## Ti-Ru-Sn compound Ti4Ru5Sn (P4/mmm, tetragonal)
PBEsol results
remark: without LO-TO splitting
highest optical phonon frequency at Γ: 371 cm-1